LaP (space group No. 194) by DFT-PBEsol -> average DOS within approximately ±0.2 eV of the Fermi level 0.136 states/eV per atom, arithmetic mean of the Voigt and Reuss shear moduli 36.46 GPa, modulus of elasticity (Hill average) 93.51 GPa, c11 114.1 GPa, c12 53.03 GPa, c13 39.10 GPa
Ti2AlN (space group No. 194), at 10 GPa by WC -> average DOS within approximately ±0.2 eV of the Fermi level 0.437 states/eV per atom